DFT results

A free-standing 0.81 nm diameter [2-1-10] nanowire of Ta2N (P-3m1) (12 atoms per repeat, as Ta8N4) was studied in PBEsol on rescaled r²SCAN geometries (remark: this method missed its lab check on elements' work functions), where its electron work function equals 4.23 eV.
Within rev-vdW-DF2, an adlayer of Cp on Al/Cu-terminated θ-CuAl2(101) (lateral cell area: 1.41 nm²) (remark: the surface itself rearranges) is found to have a work function at an adsorbate density of 5.0 nm⁻² of 4.28 eV and a Bader net charge per adsorbed species (mean) at 5.0/nm² of -0.63 e.
Within RPBE on rescaled r²SCAN geometries, a freestanding 0.2 nm (100) film of AlNb3 (Pm-3n, #223) (1 atomic layer, Al/Nb termination on both faces) (remark: this method missed its lab check on elements' work functions) is found to have an electron work function of 4.01 eV.
Within PBEsol on rescaled r²SCAN geometries, a freestanding 0.87-nm-diameter nanowire oriented along the [111] direction of OsSi (Pm-3m, #221) (24 atoms/cell, cell formula Os12Si12) (remark: this method missed its lab check on elements' work functions) is found to have an electron work function of 5.00 eV.
initially bare Ir(100), after adsorbing 13.6 I per nm² (1.18 nm² cell) was studied in rev-vdW-DF2//r²SCAN+rVV10 (remark: a rebuilt layer, which a real surface needn't reach; r2SCAN+rVV10 missed its lab check on level shifts), where its E_vac − E_F equals 5.75 eV and its change in work function from the unmodified surface equals -0.06 eV.
A freestanding 2.03-nm-diameter nanowire oriented along the [110] direction of ScAl3 (Pm-3m, #221) (110 atoms/cell, cell formula Al82Sc28) was studied in r²SCAN (remark: this method missed its lab check on elements' work functions), where its electron work function equals 4.06 eV.
Within RPBE//r²SCAN+rVV10, F adsorbed on clean Pd(111), coverage 15.3 nm⁻² (A = 0.79 nm² per surface cell) (remark: a rebuilt layer, which a real surface needn't reach; its electronic state is in doubt; r2SCAN+rVV10 missed its lab check on level shifts; r2SCAN+rVV10's magnetism here may be an artefact) is found to have an E_vac − E_F of 6.29 eV and a change in work function from the unmodified surface of 1.26 eV.
A freestanding 0.65 nm (11-20) film of MoP (P-6m2, #187) (4 layers of atoms, upper face decorated with ordered hydrogen adatoms at an areal density of 5.6 nm⁻²) was studied in RPBE on rescaled r²SCAN geometries (remark: this method missed its lab check on elements' work functions), where its electron work function W, mean of the top and bottom sides equals 4.60 eV.
Within r²SCAN+rVV10, Cl adsorbed on clean Rh(111), coverage 12.1 nm⁻² (A = 0.75 nm² per surface cell) (remark: a rebuilt layer, which a real surface needn't reach; r2SCAN+rVV10's magnetism here may be an artefact; this method missed its lab check on level shifts) is found to have an E_vac − E_F of 7.11 eV and a change in work function from the unmodified surface of 1.87 eV.
initially bare ZrN(100), after adsorbing 4.8 O per nm² (0.84 nm² cell) was studied in rev-vdW-DF2//r²SCAN+rVV10 (remark: a rebuilt layer, which a real surface needn't reach), where its E_vac − E_F equals 4.00 eV and its change in work function from the unmodified surface equals 1.28 eV.
A freestanding 0.98-nm-diameter nanowire oriented along the [2-1-10] direction of Al3Pd2 (P-3m1, #164) (20 atoms/cell, cell formula Al12Pd8) was studied in RPBE on rescaled r²SCAN geometries (remark: this method missed its lab check on elements' work functions), where its electron work function equals 4.11 eV.
Within RPBE//r²SCAN+rVV10, Br adsorbed on clean Ru(10-10), coverage 13.1 nm⁻² (A = 0.92 nm² per surface cell) (remark: a rebuilt layer, which a real surface needn't reach; its electronic state is in doubt; r2SCAN+rVV10 missed its lab check on level shifts; r2SCAN+rVV10's magnetism here may be an artefact) is found to have an E_vac − E_F of 5.91 eV and a change in work function from the unmodified surface of 1.34 eV.
single In atom on suspended pristine graphene, 4% biaxial tension applied (adsorption site, 72-atom periodic sheet) was studied in r²SCAN+rVV10, where its Φ (atom side) equals 3.49 eV.
Within RPBE//r²SCAN+rVV10, S adsorbed on clean Cu(100), coverage 3.9 nm⁻² (A = 1.01 nm² per surface cell) (remark: r2SCAN+rVV10 missed its lab check on level shifts) is found to have an E_vac − E_F of 5.03 eV and a change in work function from the unmodified surface of 0.69 eV.
initially bare Ag(111), after adsorbing 13.9 N per nm² (0.86 nm² cell) was studied in r²SCAN+rVV10 (remark: a rebuilt layer, which a real surface needn't reach; the slab may be too thin; this method missed its lab check on level shifts), where its E_vac − E_F equals 5.99 eV and its change in work function from the unmodified surface equals 1.48 eV.
NiAl(100)-Al surface carrying an atomic P adlayer (lateral cell area: 1.0 nm²) was studied in rev-vdW-DF2 (remark: lies above a mixture of thinner and denser layers in rev-vdW-DF2), where its work function at an adsorbate density of 7.0 nm⁻² equals 5.18 eV, its Bader net charge per adsorbed species (mean) at 7.0/nm² equals -1.37 e, its work function at an adsorbate density of 8.0 nm⁻² equals 5.29 eV and its Bader net charge per adsorbed species (mean) at 8.0/nm² equals -1.08 e.
η2-CuAl(001) (Al/Cu-terminated, axes b < c < a) with a CN adlayer (lateral cell area: 1.23 nm²) was studied in rev-vdW-DF2 (remark: the surface itself rearranges; at best metastable in rev-vdW-DF2; may be far too high, as forms that rebuild the surface were set aside), where its work function at an adsorbate density of 8.1 nm⁻² equals 6.23 eV, its Bader net charge per adsorbed species (mean) at 8.1/nm² equals -0.91 e, its work function at an adsorbate density of 10.6 nm⁻² equals 6.96 eV and its Bader net charge per adsorbed species (mean) at 10.6/nm² equals -0.89 e.
A freestanding 2.96 nm (101) film of HfAl3 (I4/mmm, #139) (D0_22, 33-layer slab, both surfaces Al-terminated, cleavage plane 0.90 Å above the next Al plane) was studied in r²SCAN (remark: this method missed its lab check on elements' work functions; partly reconstructed from the ideal cut), where its electron work function equals 4.17 eV.